DFT results

## Al(CH3CH(CH2)CH3)(iPr-amd) adsorbed on Al-terminated NiAl(100), iPr-amd: N,N'-diisopropylacetamidinate
rev-vdW-DF2 results
shortest Al(adsorbate)–Al(surface) bond length: 2.52 Å
nearest-neighbour C_ads–Al_surf distance: 2.07 Å
nearest-neighbour N_ads–Al_surf distance: 2.01 Å
largest Al-C bond length inside the adsorbate: 2.52 Å
longest carbon-carbon bond length in the adsorbate: 1.54 Å
Al–N bond length in the adsorbate: 1.99 Å